DFT results

* a-In–Ga–Zn–O with cation ratio In:Ga:Zn = 1:1:4, Zn atom (bonded to 4 O; 3.89 Å from the defect) (the higher in coupling of 2 such) at an O vacancy holding one H (charge -1; as H on metal; the missing O was bonded to 1 In and 3 Zn; nearest metals Ga at 1.5 Å, In at 1.8 Å, Zn at 2.5 Å, Zn at 2.6 Å and Zn at 3.3 Å): r2SCAN meta-GGA (remark: such values missed their lab check; a learned potential made the glass; metals trap two of the electrons, and in HSE06 such forms are almost never as stable as charge +1) C_Q (e²qQ/h) of ⁶⁷Zn -21.5 MHz, electric field gradient asymmetry parameter 0.66
* InGaZnO$_{4}$ (amorphous, quench rate = 270 K/ps), Zn atom (bonded to 4 O; 3.92 Å from the defect) at an O vacancy (charge +2; the missing O was bonded to 2 In and 2 Zn; nearest metals In at 2.2 Å, In at 2.4 Å, Zn at 2.7 Å, Zn at 2.9 Å and Zn at 3.1 Å): r2SCAN meta-GGA (remark: such values missed their lab check; a learned potential made the glass) C_Q (e²qQ/h) of ⁶⁷Zn 30.2 MHz, electric field gradient asymmetry parameter 0.48
* amorphous Ga-Zn-O with Ga:Zn = 1:5, Zn atom (bonded to 4 O at 1.89 to 2.08 Å), defect-free, quenched sample 1: r2SCAN with semicore states (remark: such values missed their lab check; a learned potential made the glass) C_Q (e²qQ/h) of ⁶⁷Zn -33.5 MHz
* amorphous Ga-Zn-O with Ga:Zn = 1:1, Zn atom (bonded to 4 O; 2.47 Å from the defect) at interstitial H (charge +1; as a hydroxyl; nearest metals Zn at 2.4 Å, Zn at 2.4 Å, Zn at 2.5 Å, Ga at 2.6 Å and Ga at 2.7 Å): HSE06 on r2SCAN geometries (remark: such values missed their lab check; a learned potential made the glass; includes a lasting rearrangement of the glass; the sign means little, as η is near 1) C_Q (e²qQ/h) of ⁶⁷Zn -17.9 MHz
* amorphous In-Ga-Zn oxide (In:Ga:Zn = 1:3:6), Zn atom (bonded to 4 O; 3.36 Å from the defect) at an O vacancy holding two H (charge 0; as two H on metals; the missing O was bonded to 1 Ga and 3 Zn; nearest metals Zn at 2.0 Å, Zn at 2.1 Å, Ga at 2.6 Å, Zn at 2.8 Å and Zn at 3.3 Å): HSE06 on r2SCAN geometries (remark: such values missed their lab check; a learned potential made the glass) C_Q (e²qQ/h) of ⁶⁷Zn -44.7 MHz
* a-In–Ga–Zn–O with cation ratio In:Ga:Zn = 1:3:2, Zn atom (bonded to 4 O; 3.77 Å from the defect) at an O vacancy (charge 0; the missing O was bonded to 3 Ga; nearest metals Ga at 1.4 Å, Ga at 1.7 Å, Ga at 2.1 Å, Ga at 3.5 Å and Ga at 3.5 Å): HSE06 on r2SCAN geometries (remark: such values missed their lab check; a learned potential made the glass) C_Q (e²qQ/h) of ⁶⁷Zn 27.9 MHz
* a-In–Ga–Zn–O with cation ratio In:Ga:Zn = 5:1:6, Zn atom (bonded to 4 O; 3.95 Å from the defect) at interstitial H (charge +1; as a hydroxyl; nearest metals Zn at 2.5 Å, In at 2.6 Å, In at 2.7 Å, In at 3.1 Å and Ga at 3.2 Å): HSE06 on r2SCAN geometries (remark: such values missed their lab check; a learned potential made the glass; the sign means little, as η is near 1) C_Q (e²qQ/h) of ⁶⁷Zn -20.7 MHz
* amorphous In-Zn oxide (In:Zn = 1:3), Zn atom (bonded to 4 O; 3.66 Å from the defect) at an O vacancy holding two H (charge 0; as two H on metals; the missing O was bonded to 3 In and 1 Zn; nearest metals In at 2.1 Å, Zn at 2.1 Å, In at 2.2 Å, In at 2.6 Å and Zn at 2.9 Å): LAK on r2SCAN geometries (remark: such values missed their lab check; a learned potential made the glass) C_Q (e²qQ/h) of ⁶⁷Zn -24.8 MHz
* amorphous In-Ga-Zn oxide (In:Ga:Zn = 1:2:1), Zn atom (bonded to 4 O; 3.77 Å from the defect) at interstitial H (charge -1; as H on metal; nearest metals Zn at 1.8 Å, In at 1.9 Å, Zn at 2.8 Å, Ga at 3.0 Å and Zn at 3.2 Å): HSE06 on r2SCAN geometries (remark: such values missed their lab check; a learned potential made the glass; usually not the lowest form at this charge; includes a lasting rearrangement of the glass) C_Q (e²qQ/h) of ⁶⁷Zn -14.0 MHz
* a-In–Ga–Zn–O with cation ratio In:Ga:Zn = 4:2:3, Zn atom (bonded to 4 O at 1.90 to 2.04 Å), defect-free, quenched sample 6: LAK on r2SCAN geometries (remark: such values missed their lab check; a learned potential made the glass) C_Q (e²qQ/h) of ⁶⁷Zn 19.1 MHz
* a-In–Ga–Zn–O with cation ratio In:Ga:Zn = 1:1:2, Zn atom (bonded to 4 O at 1.92 to 1.97 Å), defect-free, quenched sample 5: r2SCAN with semicore states (remark: such values missed their lab check; a learned potential made the glass) C_Q (e²qQ/h) of ⁶⁷Zn 24.5 MHz
* a-In–Ga–Zn–O with cation ratio In:Ga:Zn = 2:1:3, Zn atom (bonded to 3 O at 1.85 to 2.09 Å), defect-free, quenched sample 1: LAK on r2SCAN geometries (remark: such values missed their lab check; a learned potential made the glass; the sign means little, as η is near 1) C_Q (e²qQ/h) of ⁶⁷Zn 46.0 MHz
* a-In–Ga–Zn–O with cation ratio In:Ga:Zn = 2:1:2, Zn atom (bonded to 4 O; 2.86 Å from the defect) at interstitial H (charge -1; as a hydroxyl; nearest metals Zn at 2.6 Å, In at 2.7 Å, In at 2.7 Å, Zn at 2.9 Å and In at 2.9 Å): r2SCAN meta-GGA (remark: such values missed their lab check; a learned potential made the glass; it may ionize in a larger cell; metals trap two of the electrons, and in HSE06 such forms are almost never as stable as charge +1) C_Q (e²qQ/h) of ⁶⁷Zn -22.7 MHz, electric field gradient asymmetry parameter 0.29